Calculated properties

Task: estimate the r2SCAN result for a (10-1)-oriented surface of monoclinic aluminum zirconium tin oxide (Al<sub>2</sub>ZrSn<sub>4</sub>O<sub>13</sub>) (P2/m).
Answer: work function φ 6.82 eV

Task: estimate the r2SCAN+rVV10 result for monoclinic Y<sub>10</sub>O<sub>21</sub> (C2/m).
Answer: D<sub>calc</sub> 5.13 g/cm³, energy relative to competing phases 38 meV atom⁻¹ and cohesive energy (E<sub>coh</sub>) 6.48 eV atom⁻¹

Q: What does r2SCAN give for the (001) surface of TaW5Si2 (Pmma) (remark: on (001), next to Si)?
A: The r2SCAN final-state (FS) energy of H<sub>2</sub>O split into neighbouring adsorbates is -1.62 eV.

Q: What does r2SCAN give for monoclinic Co<sub>8</sub>AgLi<sub>7</sub>C<sub>32</sub>O<sub>32</sub> (Cm)?
A: The atomic volume is 16.6 Å^3/atom.

Task: estimate the r2SCAN result for rhombohedral titanium niobium arsenide (Ti<sub>13</sub>Nb<sub>3</sub>As<sub>12</sub>) (R3) (remark: the magnetic order is undecided).
Answer: total magnetic moment per atom 0.01 Bohr magnetons per atom

Task: estimate the r2SCAN result for trigonal intermetallic RhAuGa<sub>3</sub> (P3m1).
Answer: ΔE<sub>f</sub> -0.42 eV atom⁻¹

Task: estimate the r2SCAN result for Zn3In2O6 (P21/m).
Answer: G 42 GPa and modulus of elasticity 116 GPa

Q: What does r2SCAN give for LiZr3Pt2N (Fd-3m)?
A: The B<sub>0</sub> is 173 GPa.